Simulation summary

Compound, Symmetry, Method, Remark, Mixing energy relative to Pd4Ge and Pt4Ge in the Cmmm structure [meV atom⁻¹]
Pd2Pt2Ge, Pm, DFT-LDA, doubtful: it includes the strain energy of another functional's geometry, -14.77